Simulation summary

HSE06 hybrid DFT gives Ni6AlGaSi4 (P6/mmm) a C33 of 360.9 GPa, a C44 of 74.69 GPa, a Poisson's ratio (Hill) of 0.284, a polycrystalline P-wave velocity of 6.923 km s⁻¹, a transverse acoustic velocity v_T in polycrystalline form of 3.800 km s⁻¹ and a θ_D^el of 538.7 K.
r2SCAN meta-GGA gives Au6NiBi (P4/mmm) (on the lattice of Pd6NiBi) a C33 of 294.3 GPa, a C44 of 44.52 GPa, a Poisson's ratio (Hill) of 0.448, a polycrystalline P-wave velocity of 4.053 km s⁻¹, a transverse acoustic velocity v_T in polycrystalline form of 1.248 km s⁻¹ and a θ_D^el of 169.2 K.